Computed values

Within GGA-PBEsol, Zr on the Hf site (Zr_Hf) (site 1 of 3) in ScHf5C6 in C2/m, no. 12 (sublattice concentration 1/20) is found to have a density of states within about 0.4 eV of the Fermi energy of 0.223 states/eV per atom.

Within HISS, a neutral N monovacancy (V_N) (site 2 of 4) in Zr8CN7 in P4/mmm, no. 123 (calculated in a cell of 32 atoms) is found to have a density of states within about 0.4 eV of the Fermi energy of 0.275 states/eV per atom.

the LuB2C(100) surface in Pbam, no. 55 (13.3-Å-thick slab) was studied in GGA-PBEsol, where its workfunction equals 3.42 eV.

An atomically thin sheet of HfS2 in R-3m, no. 166 (1L) was studied in rVV10, where its hole effective mass mh* harmonically averaged over directions equals 0.261 m_0.